compound & space group & case & theory & remark & result \\
\hline
Hg$_2$SiS$_4$ & No. 82 & bismuth dopant on a mercury site (site 2 of 2), 1 in 10 & MVS & - & calculated largest gap near E$_F$ 1.952 eV; calculated gap between the highest occupied and lowest unoccupied levels 0.000 eV \\
SrRhGa$_3$ & No. 107 & (100) face, 8.7 Å film & DFT (PBEsol) & - & density of states N(E) averaged over approximately E$_F$ ± 0.2 eV 0.631 states/eV per atom \\
Fe$_3$Pt$_2$Ni$_7$ & No. 123 & cobalt dopant on a nickel site (next to 4 Fe and 8 Ni), 1 in 28 & r²SCAN+rVV10 & doubtful: it includes the strain energy of another functional's geometry & substitution energy E$_{sub}$ 0.11 eV \\
corundum-type Mg4Ta2O9 & P-3c1 & - & DFT (PBEsol) & - & calculated band-gap energy 4.22 eV \\
Mg$_3$La$_4$Co$_2$ & No. 10 & neutral vacant magnesium site (10-fold site), 36-atom cell & HSE06 hybrid DFT & - & density of states N(E) averaged over approximately E$_F$ ± 0.4 eV 0.701 states/eV per atom \\
Sn$_2$GeS$_2$Se$_4$ & - & bismuth dopant on a tin site in a sheet, 25% Bi & TASK & doubtful & electron work function 6.12 eV \\
ScSbO$_4$ & No. 14 & (001) face, 13.2 Å film & DFT (PBEsol) & - & IP 6.87 eV \\
ordered CdS$_{0.8}$Se$_{0.2}$ & No. 166 & (11-20) face, 7.7 Å film & DFT (PBEsol) & - & IP 5.15 eV \\